S diffusion along the coincidence interface of Cu(111) with β-Si3N4(0001), domain-matched at 9:1 surface unit cells, 0° twist, Si3N4 carrying strains of -0.3% and -0.3% by RPBE (remark: the same calculation in r2SCAN missed its lab check; an idealized interface; may depend on the cell's width) -> migration energy of the S interstitial or interstitialcy along [-101] 1.09 eV, migration energy of the S interstitial or interstitialcy along [1-21] 1.09 eV